Calculated properties

*NiCl₂ + *SiCl₃ → *NiCl + *SiCl₄ on the mixed Ni/Si-terminated NiSi(111) surface by optB88-vdW//rev-vdW-DF2 (remark: this method puts whole depositions too far uphill) → reaction energy (each species adsorbed separately) 0.76 eV
amorphous SiO2 with 4.1 OH per nm², reaction O-H* + RuO4 → O-RuO3(OH)* at a full inhibitor layer of butanoic acid (bound by nPrCOOH + OH* → C4H7O2* + H2O; 3.4 per nm²), 1.45 nm² cell by r2SCAN+rVV10 (remark: not checked against measurements; one patch of a glass that a learned potential made; the slab has a lower form) → reaction energy (from the separated reactants to the adsorbed products) 1.27 eV